Calculated properties

(2×1)-reconstructed Si(100) surface with each dimer bearing one H and one OH, the latter always on the same side of the row, and then 3.4 × 10¹⁴ cm⁻² of F put in place of OH, recoil ejection of F from the surface, T = 0 K, cell area A = 1.18 nm², outward recoil ⊥ surface, outermost F bound to 1 surface Si | HSE06 on r2SCAN geometries (remark: the same calculation in r2SCAN missed its lab check on differences between elements' cohesive energies) | energy to remove a neutral F atom to infinity without relaxation: 5.70 eV